Simulation summary

| formula | symmetry | case | theory | remark | result | measured |
|---|---|---|---|---|---|---|
| paraelectric hexagonal YMnO3 | - | - | HSE | - | electronic permittivity 4.56; refractive index 2.13; birefringence 0.016; reflectance below the gap 0.131; electronic polarisability 8.10 Å³ per formula unit | YMnO3 (hexagonal, P63cm): refractive index 4 (far infrared, 15 to 50 cm-1, far-infrared transmission) |
| trigonal Tm2O2S | P-3m1 | 300 K | r²SCAN | - | frequency below which heat is carried in 100 nm grains (50%) 93 cm-1; frequency below which heat is carried in 100 nm grains (90%) 187 cm-1 | - |
| rhombohedral SrSn4(PO4)6 | R-3 | - | r²SCAN | - | mean phonon frequency (Sr) 106 cm-1; mean phonon frequency (Sn) 215 cm-1; mean phonon frequency (P) 657 cm-1; mean phonon frequency (O) 519 cm-1 | - |
| RbBe2(BO3)F2 | R-3c | - | r²SCAN | - | strongest infrared line 1306 cm-1; strongest infrared line's intensity 2035 km/mol; total infrared intensity 5538 km/mol; highest polar longitudinal frequency 1398 cm-1 | - |
| Y4C7 | P21/c | - | r²SCAN | - | volume 14.5 Å³ per atom | - |
| tetragonal CsNaS (cesium sodium sulfide) | P4/nmm | - | r2SCAN+rVV10 | without LO-TO splitting | top optical phonon 223 cm⁻¹ | - |
| monoclinic SrCrSeO6 | C2 | - | r2SCAN and HSE06 | - | elastic constant (C11) 273 GPa; elastic constant (C12) 110 GPa; elastic constant (C13) 58.5 GPa; elastic constant (C22) 252 GPa; elastic constant (C23) 54.8 GPa; elastic constant (C33) 137 GPa | - |
| Cu2MnTe2 | F-43m | - | r²SCAN | - | isochoric specific heat at 298 K 0.276 J/(g K) | - |